Simulation summary

LuRu (Pm-3m), on the lattice of ScRu
functional: PET-OMat-S (machine-learned potential)
shear modulus (Hill average): 67.14 GPa
Young's modulus (Hill average): 180.7 GPa
elastic constant C11: 312.1 GPa
elastic constant C12: 136.5 GPa
elastic constant C44: 56.06 GPa
Poisson's ratio (Hill average): 0.346

LaHgSbS (R-3m)
functional: PET-OMat-S+D3(BJ) (machine-learned potential)
volume: 28.1 Å³/atom

WPd3 (P4/mmm)
functional: WC
calculated band gap: 0.00 eV

Ni3Ir2Si5 (C2/m)
functional: r2SCAN
mean distance from the Ni site to its first shell of neighbours: 2.523 Å

Ti3FeTe6 (R-3)
functional: LDA
density of states within about 0.2 eV of the Fermi level: 0.674 states/eV per atom

LaClAt2 (R3m), +3% biaxial strain in the (0001) plane, other dimensions held
functional: r²SCAN+D3(BJ)
hole mass (harmonic mean over directions): 0.584 m_e
energy relative to the unstrained cell: 17.10 meV/atom
mean in-plane stress, positive in tension: 2.232 GPa

Bi6S2Te7 (C2/m)
functional: MACE-MPA-0+D3(BJ) (machine-learned potential)
lowest optical phonon at the zone centre (negative if imaginary): 34.49 cm⁻¹

Fe3Ni5 (P4/mmm)
functional: r2SCAN
density of states within about 0.2 eV of the Fermi level: 0.617 states/eV per atom
spin polarisation near the Fermi level: -53.73 %
largest spin moment on one atom: 3.061 μB

C8H16N2O8S2 (P-1), at 1.5 GPa
functional: rVV10
remark: doubtful
hole mass (harmonic mean over directions): 7.018 m_e

Ba2TiGeO6 (P4/mmm)
functional: SevenNet-0 (machine-learned potential)
remark: without LO-TO splitting
top optical phonon: 640 cm-1

Ga7P2As3Sb2 (R3m)
functional: r2SCAN
volume: 23.7 Å³/atom

K4IrS4 (C2/m)
functional: MACE-MPA-0 (machine-learned potential)
remark: not the ground state; without LO-TO splitting
top optical phonon: 350 cm-1

B2In3N4P (I-4m2)
functional: PBEsol
lowest optical phonon at the zone centre (negative if imaginary): -342.6 cm⁻¹

FeTi2Ga2 (P4/mbm), -3% biaxial strain in the (001) plane
functional: PBEsol
net moment: 0.18 μB/atom

In2Ga2N3As (P3m1), +1.6% uniaxial strain along [0001], other dimensions held
functional: r2SCAN
density of states within about 0.2 eV of the Fermi level: 0.081 states/eV per atom
energy relative to the unstrained cell: 2.853 meV/atom
uniaxial stress, positive in tension: 3.489 GPa

Ba2PdS (Fd-3m)
functional: r2SCAN
mean electron mass: 0.35 m_e

Au2SnSb2 (R-3m), -1.5% biaxial strain in the (0001) plane
functional: r2SCAN
strain normal to the (0001) plane: 2.545 %

InMnGaCl6 (P312), spins alternating (10-10) planes
functional: r2SCAN
net moment: 0.00 μB/atom

Ag9Li (Pmmm)
functional: optB88-vdW
density of states within about 0.2 eV of the Fermi level: 0.261 states/eV per atom

Fe3Pd (Pmmn)
functional: PET-OMat-S (machine-learned potential)
remark: without LO-TO splitting
top optical phonon: 256 cm-1

La5P4S (Immm)
functional: PET-OMat-S (machine-learned potential)
energy of formation: -1.75 eV/atom

Ta2WS4Se2 (P3m1)
functional: vdW-DF3-opt2
energy of formation: -0.99 eV/atom

CuGaSi2O6 (R3)
functional: r2SCAN
remark: doubtful
hole mass (harmonic mean over directions): 4.572 m_e

V7Ru (I4/mmm), -3% uniaxial strain along [001]
functional: PET-OMat-S (machine-learned potential)
volume: 13.2 Å³/atom